At the harmonic transition-state theory on RPBE//rev-vdW-DF2 level, the reaction MoO(OH)I₂* + H* → MoOI₂* + H₂O* on the Mo(111) surface (remark: a bond is so stretched that an adsorbate may be little more than its pieces; the barrier may be far too high, as the path may not begin at the reactant's lowest pose; probably too high; only an estimate, as no saddle converged) shows a log10(k_rev/s⁻¹) at 300 °C, per site at unit coverages of 0.6.
At the ωB97M-V//r2SCAN+rVV10 level, TiI₄ on a Si(100)-(2×1) slab whose dimer atoms each carry one Cl (coverage 0.85 per nm², reacted: split into TiClI3 (with Cl from the surface, unbound) and I (on Si), 1 I-Ti bond opened) (remark: not checked against measurements; other products may be lower) shows a reactive adsorption energy from the gas (negative if exothermic) of -0.69 eV.
At the HSE06 ΔSCF on r2SCAN+rVV10 geometries level, a C atom (bonded to 3 C and Hf; one of 2 alike) of intact adsorbed Hf(MeCp)2Me(OMe) on dried amorphous SiO₂ substrate with exposed, strained silicon sites and 1.4 × 10¹⁴ free OH groups per cm² (at a coverage of 0.69/nm²) (remark: not checked against measurements; one small patch, and a learned potential made the glass; the surface is metastable, as it has a lower form) shows a core-level C 1s binding-energy shift (relative to C bonded to 3 C and Hf in gaseous Hf(MeCp)2Me(OMe)) of -0.25 eV.
According to r2SCAN+rVV10, the reaction Si-CH3 + HCl → Si-Cl + CH4 of one molecule with one Si-CH3 bond in porous organosilicate glass (SiCOH) with two methyl groups to three Si (modelled as Si27C18O45H54) (at one 1.84 Å bond picked for a low transition state, with the attacked Si bonded to O at 1.61, O at 1.63, O at 1.63 and C at 1.84 Å, and the leaving C to 3 H and 1 Si at angles of 111°, 111° and 112° to the bond) (remark: barely checked against measurements; the glass is a bond-switching model; probably about 0.2 eV too low, to judge by coupled cluster on molecules) has an energy of the activated complex relative to the free gas and the bare glass of 1.42 eV and an Ea (from the molecule's lowest state next to the bond) of 1.84 eV.
According to r2SCAN + T-matrix and Boltzmann transport, the point defect Nb_Ga in monoclinic Ga₂O₃ (octahedral Ga site, +2 charge state, free-carrier scattering neglected, defect concentration 1×10²⁰ cm⁻³, directionally averaged) (remark: this method missed its lab check on dopants that give free carriers; the defect's scattering is probably a little low; probably a little high, from the phonon mesh) has a relative reduction in κph (300 K) of 19 % and an additional thermal resistivity at 300 K of 13 m K/kW.
According to r2SCAN+rVV10, the band of the symmetric Si-H stretch of SiH2 bonded to I and N (one mode per cell) at the reacting site after the step N-H* + SiH2I2 → N-SiH2I* + HI on β-Si₃N₄(0001) with 6.0 NH₂/nm² and 6.0 NH/nm² (lateral cell size 1.5 nm²) (remark: the product may have lower forms) has an average length of the stretching bonds of 1.480 Å and a longitudinal interatomic force constant (Cartesian IFC) of the bond of 16.9 eV/Å².
According to scalar-relativistic Hartree-Fock, a single gas-phase pair of neutral Mg and Sb atoms (lowest electronic state found, head-on collision, vs. center-of-mass energy) (remark: not checked against measurements) has a minimum internuclear distance at a collision energy of 1 eV of 2.310 Å, a minimum internuclear distance at a collision energy of 3 eV of 2.055 Å, a minimum internuclear distance at a collision energy of 10 eV of 1.691 Å, a minimum internuclear distance at a collision energy of 30 eV of 1.338 Å, a minimum internuclear distance at a collision energy of 100 eV of 1.019 Å and a minimum internuclear distance at a collision energy of 300 eV of 0.779 Å.
At the r2SCAN-D4//ωB97X-D3(BJ) level, the gas-phase dissociative ionization e⁻ + HfCl4(OH2) → HfCl4 + H2O⁺ + 2 e⁻ (remark: not checked against measurements) shows a thermochemical threshold at 0 K of 12.97 eV.
At the optB88-vdW//rev-vdW-DF2 level, an adlayer of AlF on Ir(211) (1.09 nm² cell) (remark: not checked against measurements; lies above a mixture of thinner and denser layers in rev-vdW-DF2) shows an average adsorption energy per adsorbate at a coverage of 3.7 nm⁻² (negative if bound) of -3.92 eV, an average adsorption energy per adsorbate at a coverage of 7.3 nm⁻² (negative if bound) of -3.88 eV and an average adsorption energy per adsorbate at a coverage of 9.1 nm⁻² (negative if bound) of -3.80 eV.
At the PBEsol ΔSCF on r2SCAN+rVV10 geometries level, a C atom (bonded to 3 H and C; one of 2 alike) of intact adsorbed iPrOH on bare C54-TiSi2(001) (coverage 0.64 per nm²) (remark: not checked against measurements; the thin slab distorts; the surface is metastable, as it has a lower form; the hole is probably overscreened in this small cell) shows a core-level C 1s binding-energy shift (relative to C bonded to 3 H and C in gaseous iPrOH, after adding the adsorbate-free surface's work function) of -0.86 eV.
At the transition-state theory on r2SCAN-D4//PBE0-D3(BJ) level, the gas-phase reaction BCl3 + HF → BFCl2 + HCl (remark: not checked against measurements; the barrier from the reactants' complex may be much higher) shows a lg(k′/s⁻¹) at 200 °C and 100 Pa coreactant partial pressure, pseudo-first-order of -2.1, a lg(k′/s⁻¹) at 300 °C and 100 Pa coreactant partial pressure, pseudo-first-order of -1.2 and a lg(k′/s⁻¹) at 400 °C and 100 Pa coreactant partial pressure, pseudo-first-order of -0.5.
According to harmonic transition-state theory on r2SCAN+rVV10//rev-vdW-DF2, the reaction CCHC(O)CHC* → CCHCO* + CHC* on Ru(0001) (remark: the same calculation in rev-vdW-DF2 missed its lab check on barriers) has a log10 of the rate constant of the forward reaction in s⁻¹ at 200 °C of 1.6, a log10 of the rate constant of the forward reaction in s⁻¹ at 300 °C of 3.7, a log10 of the rate constant of the forward reaction in s⁻¹ at 400 °C of 5.2 and a log10(k_rev/s⁻¹) at 300 °C, per site at unit coverages of 3.3.
According to rev-vdW-DF2, the reaction SiN(CH3)2* → N(CH3)2* + Si* on Ni-terminated δ-Ni2Si(100) (axes b < a < c) has a TS N···Si distance (bond cleavage) of 2.71 Å, an imaginary frequency of the transition state (magnitude, rigid slab) of 143 1/cm, a net QTAIM charge on the adsorbate in the transition state of -0.17 e and a ZPE difference between transition state and initial state of -0.03 eV.
At the HSE06 on r2SCAN geometries level, a Ga atom (with a share of the trapped electrons; neighbours O at 1.88, 1.89 and 1.92 Å; nearest metal Ga at 2.60 Å; 1.68 Å from the defect) at an O vacancy holding one H (charge -1; as H on metal; the missing O was bonded to 1 In, 1 Ga and 2 Zn; nearest metals Ga at 1.2 Å, Ga at 1.7 Å, Ga at 2.8 Å, Zn at 3.0 Å and In at 3.3 Å) in a-InGaZnO₄ obtained at a quenching rate of 3 K ps⁻¹ (remark: such values missed their lab check; a learned potential made the glass; it may ionize in a larger cell; metals trap two of the electrons, and in HSE06 such forms are almost never as stable as charge +1) shows a ⁷¹Ga NMR quadrupolar coupling parameter C_Q of -20.9 MHz and an asymmetry parameter of the nuclear quadrupole interaction of 0.51.
At the r2SCAN+rVV10 level, WF₆/Pt(111), clean surface (undissociated, 0.94 molecules/nm²) (remark: this method missed its lab check; the program warned about an electronic state) shows an E_ads (negative for stable adsorption) of -0.44 eV.
At the one-shot HSE06 on r2SCAN+rVV10 orbitals and geometries level, a free-standing (111) film of 5 cation layers cut from polar orthorhombic (Pca21) HfO2 (polar axis c, at +3% biaxial strain, bare) (remark: not checked against measurements) shows a bulk energy change from the unstrained monoclinic (P21/c) phase to the parent crystal at the slab's strain of 130.6 meV per cation.
According to HSE06, hexagonal wurtzite Al₀.₇₅Sc₀.₂₅N with a cation-site Hf fraction of 8.33% and an anion-site C fraction of 8.33% (unstressed single-domain crystal, disorder represented by a single Al₃₂Sc₁₂Hf₄C₄N₄₄ quasirandom cell) (remark: the same calculation in r2SCAN+rVV10 missed its lab check) has a d33 piezoelectric coefficient of 19.7 pm/V, a d31 piezoelectric coefficient of -7.1 pm/V, a d15 piezoelectric coefficient of -1.9 pm/V and a d33,f (clamped film, along c) of 11.54 pm/V.
According to rev-vdW-DF2, a 3-layer stack of InSe in AbbA BccB AbbA stacking (stacking listed bottom to top, anions in uppercase, symmetric dual-gate doping, electronic temperature 300 K, fixed atomic positions) (remark: not checked against measurements) has a n_1/n_tot (layers numbered from the bottom) at electron doping n_tot = 1×10¹³ cm⁻² of 0.32, a n_2/n_tot (layers numbered from the bottom) at electron doping n_tot = 1×10¹³ cm⁻² of 0.37, a n_3/n_tot (layers numbered from the bottom) at electron doping n_tot = 1×10¹³ cm⁻² of 0.32, a n_1/n_tot (layers numbered from the bottom) at electron doping n_tot = 3×10¹³ cm⁻² of 0.32, a n_2/n_tot (layers numbered from the bottom) at electron doping n_tot = 3×10¹³ cm⁻² of 0.35 and a n_3/n_tot (layers numbered from the bottom) at electron doping n_tot = 3×10¹³ cm⁻² of 0.32.
According to HSE06 on r2SCAN geometries, a Ga atom (bonded to 5 O; 2.61 Å from the defect) at interstitial H (charge -1; as H on metal; nearest metals Ga at 1.7 Å, In at 1.7 Å, Ga at 2.6 Å, In at 2.9 Å and In at 3.4 Å) in a-InGaO (In:Ga = 3:1) (remark: such values missed their lab check; a learned potential made the glass; usually not the lowest form at this charge; includes a lasting rearrangement of the glass) has a ⁷¹Ga NMR quadrupolar coupling parameter C_Q of 12.7 MHz.
At the r2SCAN+rVV10 level, the etch step *OH + *OH → *O + H2O(g) (H2O forming from OH and a neighbouring OH; once the site has reacted with 2 HF) on bare MgO(100) (1.41 nm² cell) (remark: not checked against measurements; a better way to the gas may need less) shows an E_des of the gaseous product of 1.57 eV.
At the HSE06 level, the point defect P_Ge in ordered Ge₀.₂₅Si₀.₇₅ [P4̄m2, no. 115] (ordered alloy, chemical potentials referenced to the elemental phases) (remark: not checked against measurements) shows a defect formation energy with EF halfway between the VBM and CBM of -0.10 eV, a preferred defect charge q with the electron chemical potential at mid-gap of 1 e and an E_f(q = +1, EF = E_VBM) of -0.56 eV.
At the PBEsol on HSE06 geometries level, the V_In–Ti_In pair in cubic In₂O₃ (charge -1, spin 1/2, on the In site with 6 O at a mean 2.18 Å and the In site with 6 O at a mean 2.19 Å, about C1 symmetry, nucleus: O with 3 In at 2.20 to 2.27 Å, with the most spin) (remark: this charge is never the stable one) shows a ¹⁷O isotropic hyperfine coupling constant of -24.2 MHz, a ¹⁷O anisotropic HFCC A_aniso (A∥ = A_iso + 2A_aniso) of -85.4 MHz, a ¹⁷O NQCC of -8.02 MHz and an integrated spin magnetization in the atom's Voronoi volume of 0.593 electrons.
According to ωB97X-D3(BJ), the vapor-phase conversion of Ir(CH₂CHCH₂)(CO)₃ and BH₃ into IrH(CO)₃ and BH₂CH₂CHCH₂ by exchange of ligands has an entropy of the singlet transition state relative to the separated reactants at 298 K and 1 bar of -119.6 J/(mol K) and a ΔZPVE from the separated reactants to the singlet TS of 3.4 kJ/mol.
According to scalar-relativistic Hartree-Fock, a single gas-phase pair of neutral Ne and Sc atoms (lowest electronic state found, classical scattering, repulsive part of the potential, vs. center-of-mass energy) (remark: not checked against measurements) has an elastic momentum-transfer cross section Qm at 100 eV of 2.62 Å², an elastic momentum-transfer cross section Qm at 300 eV of 1.38 Å², an elastic momentum-transfer cross section Qm at 1000 eV of 0.657 Å² and an elastic momentum-transfer cross section Qm at 3000 eV of 0.272 Å².